Simulation summary

Calculations on Ag substituting for Ge in beta-Ge3N4 (space group P63/m) (16.7% Ag) with PBEsol+D3(BJ) yield a theoretical widest gap in the density of states around E<sub>F</sub> of 0.382 eV and a theoretical electronic gap between occupied and empty levels of 0.000 eV.
Calculations on a neutral Pt-on-Rh antisite (next to 3 Ga, 1 Pt and 8 Rh) in Rh6PtGa (space group C2/m) (32-atom cell, from the pure elements) with PET-MAD-S 1.6 (machine-learned potential) yield a ΔE<sub>f</sub> of -0.09 eV.
Calculations on HfS<sub>2</sub>Cl<sub>2</sub> (space group C2/m) with HSE06+D3 yield an average spacing between adjacent layers of 6.340 Å.
Calculations on Ag<sub>2</sub>GaAlO<sub>4</sub> (space group I-4) with vdW-DF3-opt2 yield a V/N of 13.2 Å³/atom.
Calculations on Y11ScPd2Ni2 (space group Pm) (far pair) with HSE06 (remark: doubtful: it includes the strain energy of another functional's geometry) yield a pair interaction energy E<sub>int</sub> (negative values indicate attraction) of -0.098 eV.
Calculations on a neutral yttrium monovacancy (next to 2 Al and 4 Cl) in Al1 Cl5 Y4 (space group P-1, no. 2) (cell size N_atoms = 30) with HISS yield an electronic DOS in a window of about ±0.4 eV centered on the Fermi energy of 0.256 states/eV per atom.
With HSEsol, we obtain for YTlSeTe (space group P-6m2) a theoretical lowest direct band-gap energy E<sub>dir</sub> of 2.438 eV and a hole conductivity effective mass (directional harmonic mean) of 0.241 m0.
Calculations on a free-standing 2D crystal of CaI<sub>2</sub> (space group R-3m) (layer count 2) with r2SCAN+rVV10 yield a theoretical lowest direct band-gap energy E<sub>dir</sub> of 4.755 eV.
With r2SCAN+D3(BJ), we obtain for Nb<sub>2</sub>Mo<sub>2</sub>S<sub>3</sub>Se<sub>5</sub> (space group Cm) a lattice parameter along the a axis of 15.83 Å, a b-axis lattice constant of 3.332 Å and a lattice constant c of 11.55 Å.
With r2SCAN, we obtain for the (010) surface of V5Co (space group Cmmm) (18.3 Å film) a nearest-neighbor distance averaged over all atoms of 2.478 Å, a film thickness t from the outermost nuclear positions of 16.29 Å and a minimum distance between any two atoms of 2.416 Å.
With PBEsol, we obtain for the (001) face of TiRuO<sub>4</sub> (space group P2<sub>1</sub>/c) (7.3 Å slab) an electronic DOS in a window of about ±0.2 eV centered on the Fermi energy of 0.539 states/eV per atom.
With N12, we obtain for the (001) face of Hf<sub>2</sub>Pt<sub>3</sub> (space group I4/mmm) (14.6 Å slab) (remark: doubtful: it includes the strain energy of another functional's geometry) a surface energy γ of 2.18 J m-2.